{"compound": "InGaZnO₄", "space_group": "P2/m, #10", "system": "substitutional Rh impurity at the Ga site, Ga and Zn ordered in rows, charge +1, spin 1/2, about Cs symmetry, nucleus: Ga with 5 O at 1.85 to 2.19 Å, 3.4 Å from the atom with the most spin, mean of 2 alike", "method": "r²SCAN on HSE06 geometries", "⁶⁹Ga quadrupole coupling constant [MHz]": -12.5, "atomic spin population (Voronoi partitioning) [electrons]": 0.011}
{"compound": "(101) surface of α-cristobalite SiO₂ with a single-silanol density of 4.9 nm⁻²", "system": "C atom (in C4H12NSi; bonded to 3 H and C; one of 2 alike) of the adsorbed product of the step O-H* + SiH2(NEt2)2 → O-SiH2(NEt2)* + HNEt2, surface coverage 0.61 nm⁻²", "method": "HSE06 ΔSCF on r²SCAN+rVV10 geometries", "remark": "not checked against measurements; the product may have lower forms", "core-level C 1s binding-energy shift (relative to C bonded to 3 H and C in gaseous SiH2(NEt2)2) [eV]": 0.18}